Simulation summary

the gas-phase reaction MoF4(OH) → MoF4 + OH by PBE0-D3(BJ) => d(Mo-O) to the leaving ligand in the reactant 1.835 Å, total WMBO to the leaving ligand 1.10, relaxed bond force constant k_relaxed for the bond that dissociates 470 N/m, q_Bader(LG), reactant (LG = leaving group) -0.41 e, vertical bond dissociation energy, electronic energy only 409 kJ/mol
gas-phase reaction MoO2Cl2(OH2) → MoO2Cl2 + H2O by PBE0-D3(BJ) => d(Mo-O) to the leaving ligand in the reactant 2.439 Å, total WMBO to the leaving ligand 0.16, relaxed bond force constant k_relaxed for the bond that dissociates 31 N/m, q_Bader(LG), reactant (LG = leaving group) 0.03 e, vertical bond dissociation energy, electronic energy only 65 kJ/mol
gas-phase reaction MoO2 → MoO + O by PBE0-D3(BJ) => d(Mo-O) to the leaving ligand in the reactant 1.682 Å, total WMBO to the leaving ligand 1.94, relaxed bond force constant k_relaxed for the bond that dissociates 772 N/m, q_Bader(LG), reactant (LG = leaving group) -0.86 e, vertical bond dissociation energy, electronic energy only 608 kJ/mol
the gas-phase reaction Mo(OH)4 → Mo(OH)3 + OH by PBE0-D3(BJ) => d(Mo-O) to the leaving ligand in the reactant 1.933 Å, total WMBO to the leaving ligand 0.90, relaxed bond force constant k_relaxed for the bond that dissociates 335 N/m, q_Bader(LG), reactant (LG = leaving group) -0.58 e, vertical bond dissociation energy, electronic energy only 363 kJ/mol
gas-phase reaction Mo(CO)5(thf) → Mo(CO)5 + THF, thf: tetrahydrofuran by PBE0-D3(BJ) => d(Mo-O) to the leaving ligand in the reactant 2.285 Å, total WMBO to the leaving ligand 0.20, relaxed bond force constant k_relaxed for the bond that dissociates 96 N/m, q_Bader(LG), reactant (LG = leaving group) 0.05 e, vertical bond dissociation energy, electronic energy only 112 kJ/mol
the gas-phase reaction Mo(acac)3 → Mo(acac)2 + acac, acac: acetylacetonato by PBE0-D3(BJ) => d(Mo-O) to the leaving ligand in the reactant 2.068 Å, total WMBO to the leaving ligand 0.90, q_Bader(LG), reactant (LG = leaving group) -0.70 e, vertical bond dissociation energy, electronic energy only 584 kJ/mol
gas-phase reaction Mo(OtBu)5 → Mo(OtBu)4 + OtBu by PBE0-D3(BJ) => d(Mo-O) to the leaving ligand in the reactant 1.931 Å, total WMBO to the leaving ligand 0.79, relaxed bond force constant k_relaxed for the bond that dissociates 284 N/m, q_Bader(LG), reactant (LG = leaving group) -0.56 e, vertical bond dissociation energy, electronic energy only 385 kJ/mol
gas-phase reaction MoO2(OMe)2 → MoO2(OMe) + OMe by PBE0-D3(BJ) => d(Mo-O) to the leaving ligand in the reactant 1.855 Å, total WMBO to the leaving ligand 0.86, relaxed bond force constant k_relaxed for the bond that dissociates 414 N/m, q_Bader(LG), reactant (LG = leaving group) -0.50 e, vertical bond dissociation energy, electronic energy only 426 kJ/mol